non-crystalline In-Ga oxide of metal composition In:Ga = 2:1, In atom (bonded to 5 O; 3.33 Å from the defect) at interstitial H (charge +1; as a hydroxyl; nearest metals In at 2.5 Å, In at 2.6 Å, Ga at 2.6 Å, In at 3.0 Å and In at 3.3 Å) / r2SCAN meta-GGA (remark: such values missed their lab check, which had only other elements; a learned potential made the glass) / QCC C_Q for In-115: -212 MHz / EFG asymmetry parameter η: 0.58
amorphous In₂O₃, In atom (bonded to 5 O and 1 H; to 5 O without the defect; 2.00 Å from the defect) at interstitial H (charge -1; as H on metal; nearest metals In at 1.8 Å, In at 2.0 Å, In at 3.1 Å, In at 3.2 Å and In at 3.2 Å) / r2SCAN meta-GGA (remark: such values missed their lab check, which had only other elements; a learned potential made the glass; usually not the lowest form at this charge; the sign means little, as η is near 1) / QCC C_Q for In-115: -120 MHz / EFG asymmetry parameter η: 0.97
non-crystalline In-Zn oxide of metal composition In:Zn = 2:1, In atom (bonded to 5 O at 2.07 to 2.34 Å), defect-free, quenched sample 6 / r2SCAN with semicore states (remark: such values missed their lab check, which had only other elements; a learned potential made the glass) / QCC C_Q for In-115: 167 MHz
amorphous In-Ga oxide (In:Ga = 3:1), In atom (bonded to 5 O and 1 H; to 6 O without the defect; 2.17 Å from the defect) at an O vacancy holding one H (charge +1; as H on metal; the missing O was bonded to 3 In and 1 Ga; nearest metals Ga at 1.8 Å, In at 2.2 Å, In at 2.3 Å, In at 2.8 Å and Ga at 3.4 Å) / LAK on r2SCAN geometries (remark: such values missed their lab check, which had only other elements; a learned potential made the glass) / QCC C_Q for In-115: -55 MHz
amorphous indium gallium zinc oxide with an atomic ratio of In:Ga:Zn = 3:1:1, In atom (bonded to 6 O; 3.59 Å from the defect) at an O vacancy with one H 2.9 Å away (charge -1; as H on metal; the missing O was bonded to 2 In, 1 Ga and 1 Zn; the metals nearest to the vacant site are In at 1.4 Å, Ga at 1.7 Å, In at 2.5 Å, Zn at 2.5 Å and In at 3.6 Å) / LAK on r2SCAN geometries (remark: such values missed their lab check, which had only other elements; a learned potential made the glass; metals trap two of the electrons, and in HSE06 such forms are almost never as stable as charge +1) / QCC C_Q for In-115: 94 MHz
amorphous In-Zn oxide (In:Zn = 5:1), In atom (with a share of the trapped electrons; neighbours O at 2.09, 2.11 and 2.15 Å; nearest metal In at 2.78 Å; 4.36 Å from the defect) at interstitial H (charge -1; as a hydroxyl; nearest metals Zn at 2.2 Å, In at 2.3 Å, In at 2.6 Å, In at 2.8 Å and In at 3.4 Å) / r2SCAN meta-GGA (remark: such values missed their lab check, which had only other elements; a learned potential made the glass; it may ionize in a larger cell; metals trap two of the electrons, and in HSE06 such forms are almost never as stable as charge +1; the sign means little, as η is near 1) / QCC C_Q for In-115: 199 MHz / EFG asymmetry parameter η: 0.81